Crystal & Symmetry & Functional & Remark & ΔH$_{mix}$ relative to InGaN$_2$ (P3m1) and InAlN$_2$ (P3m1) [meV per atom] \\
\hline
In$_3$AlGa$_2$N$_6$ & P31m & HSEsol & doubtful: it includes the strain energy of another functional's geometry & -1.044 \\
In$_3$Al$_2$GaN$_6$ & P31m & PBE & doubtful: it includes the strain energy of another functional's geometry & -1.170 \\